Calculations on the cobalt nickel arsenide CoNiAs₂ (space group P3̄m1) with DFT (r2SCAN) (remark: metallic, and in good metals electrons carry most of the heat) yield a bulk/shear modulus ratio of 2.33, a compressional wave velocity of 5.45 km/s, a transverse speed of sound of 2.85 km/s, an average elastic wave velocity v_m of 3.19 km/s, a Debye temperature of 396 K and a κ_ph,min of 1.1 W m⁻¹ K⁻¹.
Calculations on CaN₂H₄ (space group P2₁/c) with DFT (r2SCAN) yield a bulk/shear modulus ratio of 2.53, a compressional wave velocity of 5.62 km/s, a transverse speed of sound of 2.86 km/s, an average elastic wave velocity v_m of 3.21 km/s, a Debye temperature of 449 K and a κ_ph,min of 1.4 W m⁻¹ K⁻¹.
With r2SCAN+rVV10, we obtain for the magnesium cadmium telluride Mg₃CdTe₄ (space group P4̄m2) a bulk/shear modulus ratio of 2.99, a compressional wave velocity of 3.65 km/s, a transverse speed of sound of 1.76 km/s, an average elastic wave velocity v_m of 1.97 km/s, a Debye temperature of 182 K and a κ_ph,min of 0.38 W m⁻¹ K⁻¹.
With DFT (r2SCAN), we obtain for TaMo (space group Cmmm) (remark: metallic, and in good metals electrons carry most of the heat) a bulk/shear modulus ratio of 3.00, a compressional wave velocity of 4.96 km/s, a transverse speed of sound of 2.38 km/s, an average elastic wave velocity v_m of 2.68 km/s, a Debye temperature of 312 K and a κ_ph,min of 0.83 W m⁻¹ K⁻¹.
Calculations on Ba4CeMn3O12 (space group R-3m) with r2SCAN+U yield a bulk/shear modulus ratio of 2.87, a compressional wave velocity of 5.43 km/s, a transverse speed of sound of 2.65 km/s, an average elastic wave velocity v_m of 2.97 km/s, a Debye temperature of 367 K and a κ_ph,min of 1.0 W m⁻¹ K⁻¹.
With r2SCAN+rVV10, we obtain for C₅H₇BrO₂Pd (space group P1̄) a bulk/shear modulus ratio of 1.81, a compressional wave velocity of 2.85 km/s, a transverse speed of sound of 1.61 km/s, an average elastic wave velocity v_m of 1.79 km/s, a Debye temperature of 240 K and a κ_ph,min of 0.69 W m⁻¹ K⁻¹.
With DFT (r2SCAN), we obtain for intermetallic CoPt₆Cu (space group P4/mmm) (remark: metallic, and in good metals electrons carry most of the heat) a bulk/shear modulus ratio of 2.80, a compressional wave velocity of 4.41 km/s, a transverse speed of sound of 2.17 km/s, an average elastic wave velocity v_m of 2.43 km/s, a Debye temperature of 298 K and a κ_ph,min of 0.82 W m⁻¹ K⁻¹.
Calculations on the lanthanum scandium gallium oxide La₂Sc₂Ga₂O (space group I4/mmm) with DFT (r2SCAN) (remark: metallic, and in good metals electrons carry most of the heat) yield a bulk/shear modulus ratio of 1.43, a compressional wave velocity of 4.75 km/s, a transverse speed of sound of 2.86 km/s, an average elastic wave velocity v_m of 3.16 km/s, a Debye temperature of 333 K and a κ_ph,min of 0.73 W m⁻¹ K⁻¹.
With DFT (r2SCAN), we obtain for intermetallic Sc₃Ru₂ (space group I4/mmm) (remark: metallic, and in good metals electrons carry most of the heat) a bulk/shear modulus ratio of 2.12, a compressional wave velocity of 5.23 km/s, a transverse speed of sound of 2.82 km/s, an average elastic wave velocity v_m of 3.14 km/s, a Debye temperature of 355 K and a κ_ph,min of 0.87 W m⁻¹ K⁻¹.
Calculations on the sodium magnesium selenide Na₂MgSe₂ (space group Ibam) with r2SCAN+rVV10 yield a bulk/shear modulus ratio of 2.32, a compressional wave velocity of 3.84 km/s, a transverse speed of sound of 2.01 km/s, an average elastic wave velocity v_m of 2.25 km/s, a Debye temperature of 230 K and a κ_ph,min of 0.51 W m⁻¹ K⁻¹.
Calculations on A-site-ordered perovskite Cr₄Cu₃CaO₁₂ with r2SCAN+U (remark: metallic, and in good metals electrons carry most of the heat) yield a bulk/shear modulus ratio of 1.92, a compressional wave velocity of 8.30 km/s, a transverse speed of sound of 4.61 km/s, an average elastic wave velocity v_m of 5.13 km/s, a Debye temperature of 722 K and a κ_ph,min of 2.2 W m⁻¹ K⁻¹.
With r2SCAN+rVV10, we obtain for the indium gallium fluoride In₂GaF₅ (space group C2/c) a bulk/shear modulus ratio of 2.81, a compressional wave velocity of 2.51 km/s, a transverse speed of sound of 1.23 km/s, an average elastic wave velocity v_m of 1.38 km/s, a Debye temperature of 162 K and a κ_ph,min of 0.43 W m⁻¹ K⁻¹.